At the HSE06-D3(BJ)//r2SCAN+rVV10 level, the reaction O-H* + HfCl4 → O-HfCl3* + HCl at a full inhibitor layer of butanethiol (bound by BuSH + NH2* → C4H9S* + NH3; 3.8 per nm²), less one molecule per cell, on (001)-oriented monoclinic HfO₂ with an aminated surface of 3.8 NH₂ bridges and 3.8 OH bridges per nm² (simulation cell cross-section 1.06 nm²) (remark: not checked against measurements; the slab has a lower form) shows a net reaction energy with reactants and products at infinite separation of -0.46 eV.
According to optB88-vdW//r2SCAN+rVV10, the reaction Hf(NMe2)4 → C8H23HfN4* + H* (by C-H scission; Hf(NMe2)4 = tetrakis(dimethylamido)hafnium) at a full inhibitor layer of aniline (bound by aniline → C6H6N* + ½ H2; 3.9 per nm²), less one molecule per cell, on pristine Cu(100) (simulation cell cross-section 1.01 nm²) (remark: not checked against measurements; a product has no bond to the surface, and might desorb; the inhibitors move aside, over an unknown barrier) has an energy change of reaction from isolated reactants to adsorbed products of -0.40 eV.
According to rev-vdW-DF2//r2SCAN+rVV10, the reaction Ru(tmm)(CO)3 → C7H5O3Ru* + H* (by C-H scission; Ru(tmm)(CO)3 = tricarbonyl(trimethylenemethane)ruthenium) at a full inhibitor layer of 1-hexene (bound by BuCHCH2 → C6H11* + ½ H2; 4.4 per nm²), less one molecule per cell, on bare Ru(0001) (1.57 nm² cell) (remark: not checked against measurements) has an energy change of reaction from isolated reactants to adsorbed products of -0.49 eV.
At the optB88-vdW//r2SCAN+rVV10 level, the reaction [C2H5S]* + Ru(tmm)(CO)3 → [C2H5S]Ru(tmm)(CO)2* + CO (Ru(tmm)(CO)3 = tricarbonyl(trimethylenemethane)ruthenium) at a full inhibitor layer of diethyl sulfide (bound by Et2S → C2H5S* + C2H5*; 2.2 per nm²), less one molecule per cell, on clean (100) surface of TiN (simulation cell cross-section 1.78 nm²) (remark: not checked against measurements) shows an energy change of reaction from isolated reactants to adsorbed products of -0.45 eV.
At the rev-vdW-DF2//r2SCAN+rVV10 level, the reaction MoF6 → MoF4* + F* + F* at a full inhibitor layer of acetic acid (bound by AcOH → C2H3O* + O* + ½ H2; 3.9 per nm²) on pristine Mo(110) (simulation cell cross-section 1.54 nm²) (remark: not checked against measurements) shows an energy change of reaction from isolated reactants to adsorbed products of -1.42 eV.
At the optB88-vdW//r2SCAN+rVV10 level, the reaction Ge-H* + Ru(EtCp)2 → Ge-Ru(EtCp)* + EtCpH (Ru(EtCp)2 = bis(ethylcyclopentadienyl)ruthenium) on Si₀.₅Ge₀.₅(100) whose mixed Si-Ge dimers bear OH on Si and H on Ge, on alternating sides of the row (simulation cell cross-section 1.22 nm²) (remark: not checked against measurements; one random arrangement of the alloy) shows an energy change of reaction from isolated reactants to adsorbed products of -0.49 eV, a net reaction energy with reactants and products at infinite separation of 1.32 eV and a ΔE_des (gaseous product) of 1.80 eV.
At the optB88-vdW//r2SCAN+rVV10 level, the reaction MoCl5 → MoCl4* + Cl* on (110)-oriented W with a (2×1) superstructure of O in threefold hollows (one O per two surface W atoms) (simulation cell cross-section 1.13 nm²) (remark: not checked against measurements) shows an energy change of reaction from isolated reactants to adsorbed products of -3.28 eV.
According to HSE06-D3(BJ)//r2SCAN+rVV10, the reaction Ru(tmm)(CO)3 → Ru(tmm)(CO)2* + CO (Ru(tmm)(CO)3 = tricarbonyl(trimethylenemethane)ruthenium) at a full inhibitor layer of butylphosphonic acid (bound by BuPO3H2 + OH* → PC4H10O3* + H2O; 3.4 per nm²) on amorphous MoO₃ with an OH density of 4.1 nm⁻², as a model of native Mo oxide (simulation cell cross-section 1.46 nm²) (remark: not checked against measurements; one patch of a glass that a learned potential made) has an energy change of reaction from isolated reactants to adsorbed products of 1.12 eV.
According to rev-vdW-DF2//r2SCAN+rVV10, the reaction O-H* + MoO2Cl2 → O-MoO2Cl* + HCl at a full inhibitor layer of phenylphosphonic acid (bound by PhPO3H2 + OH* → PC6H6O3* + H2O; 3.4 per nm²) on amorphous SiO₂ with 4.1×10¹⁴ OH/cm² (simulation cell cross-section 1.45 nm²) (remark: not checked against measurements; a surface atom is drawn up, over an unknown barrier; one patch of a glass that a learned potential made; the slab has a lower form) has an energy change of reaction from isolated reactants to adsorbed products of 0.78 eV and a net reaction energy with reactants and products at infinite separation of 0.77 eV.
According to HSE06-D3(BJ)//r2SCAN+rVV10, the reaction Ru(EtCp)* + H2 → RuH* + EtCpH on amorphous WO3 with 4.1 OH per nm² (a model of tungsten's native oxide), carrying the product of O-H* + Ru(EtCp)(dmpd) → O-Ru(EtCp)* + Hdmpd (simulation cell cross-section 1.46 nm²) (remark: not checked against measurements; one patch of a glass that a learned potential made; the precursor's own reaction is doubtful) has an energy change of reaction from isolated reactants to adsorbed products of 0.09 eV and an overall reaction energy, separated reactants to separated products (annealed surface) of 2.94 eV.
According to r2SCAN+rVV10, the reaction MoO2Cl2 → MoO2Cl2* (between the inhibitors) at a full inhibitor layer of 3-hexyne (bound by hexyne + H* → C6H11*; 2.8 per nm²), less one molecule per cell, on wurtzite-type CoO(0001) surface with a bridging OH coverage of 5.7 nm⁻² (model of the native oxide of Co) (simulation cell cross-section 1.40 nm²) (remark: not checked against measurements; a surface atom is drawn up, over an unknown barrier; the reference layer relaxed to a lower form) has an energy change of reaction from isolated reactants to adsorbed products of -2.20 eV.
At the rev-vdW-DF2//r2SCAN+rVV10 level, the reaction Hf(OiPr)4 → Hf(OiPr)3* + OiPr* (Hf(OiPr)4 = tetraisopropoxohafnium) on bare cubic TaN(100), distorted (1.54 nm² cell) (remark: not checked against measurements; a structure isn't fully relaxed; its electronic state is in doubt; the ideal slab's distortion is peculiar to this cell) shows an energy change of reaction from isolated reactants to adsorbed products of -3.22 eV.
At the HSE06-D3(BJ)//r2SCAN+rVV10 level, the reaction HfCl4 → HfCl3* + Cl* at a full inhibitor layer of butanethiol (bound by BuSH + OH* → C4H9S* + H2O; 5.5 per nm²) on hydroxylated wurtzite ZnO(0001), with 5.6 bridging OH per nm² (1.44 nm² cell) (remark: not checked against measurements; in the adsorbed product the ligand only bridges to the surface; other bonds change too; the polar slab has an unscreened field) shows an energy change of reaction from isolated reactants to adsorbed products of 1.40 eV.
At the rev-vdW-DF2//r2SCAN+rVV10 level, the reaction F* + MoCl5 → Cl* + MoFCl4 at a full inhibitor layer of aniline (bound by aniline → aniline*; 0.9 per nm²) on amorphous Al2O3 with 7.2 F per nm² (1.11 nm² cell) (remark: not checked against measurements; one patch of a glass that a learned potential made; the slab has a lower form) shows a net reaction energy with reactants and products at infinite separation of 0.16 eV.
According to HSE06-D3(BJ)//r2SCAN+rVV10, the reaction Ru(tmm)(CO)3 → Ru(tmm)(CO)2* + CO (Ru(tmm)(CO)3 = tricarbonyl(trimethylenemethane)ruthenium) on hydroxylated hexagonal La2O3(0001), with 10.0 OH per nm² (1.20 nm² cell) (remark: not checked against measurements; other bonds change too; the slab has a lower form; the surface has many forms, and lower ones may exist) has an energy change of reaction from isolated reactants to adsorbed products of 0.42 eV, a net reaction energy with reactants and products at infinite separation of 0.50 eV and a ΔE_des (gaseous product) of 0.08 eV.
According to optB88-vdW//r2SCAN+rVV10, the reaction NH2* + HexSH → C6H13S* + NH3 (HexSH = hexanethiol) on amorphous Si₃N₄ with surface densities of 4.3 NH₂ and 4.3 NH per nm² (simulation cell cross-section 1.16 nm²) (remark: not checked against measurements; its edge-sharing tetrahedra may be unusually reactive; one patch of a glass that a learned potential made; the slab has a lower form) has an energy change of reaction from isolated reactants to adsorbed products of -1.11 eV and a ΔE_des (gaseous product) of 0.58 eV.